Calculated properties

[r2SCAN on HSE06 geometries] GaN, complex formed by scandium substituting for gallium and manganese substituting for gallium, charge 0, spin 2, about Cs symmetry, nucleus: Mn with 4 N at 1.92 to 2.04 Å, part of the defect and with the most spin (remark: transition-metal guests' couplings missed their lab check; the orbital term is left out, and may be large): isotropic ⁵⁵Mn hyperfine coupling a = -71.2 MHz, axial ⁵⁵Mn hyperfine coupling b (A∥ = a + 2b) = 19.9 MHz
[PBEsol on HSE06 geometries] Si, complex formed by the manganese interstitial and a substitutional gallium dopant, charge +1, spin 5/2, about C3v symmetry, nucleus: Mn with 1 Ga at 2.47 Å and 9 Si at 2.52 to 2.82 Å, part of the defect and with the most spin (remark: transition-metal guests' couplings missed their lab check; the orbital term is left out, and may be large): isotropic ⁵⁵Mn hyperfine coupling a = -66.4 MHz, axial ⁵⁵Mn hyperfine coupling b (A∥ = a + 2b) = -1.96 MHz